Sr$_5$Ag (space group P4/mmm, #123), under biaxial strain of -1% in the (100) plane by r2SCAN meta-GGA => density of states within about 0.2 eV of the Fermi level 1.043 states/eV per atom, energy relative to the unstrained cell 0.892 meV/atom, mean in-plane stress, positive in tension -0.393 GPa
Li$_2$TiBr$_6$ (space group P$\bar{3}$1m, #162), fixed Li$_2$HfBr$_6$ cell by TASK => computed band gap 2.1 eV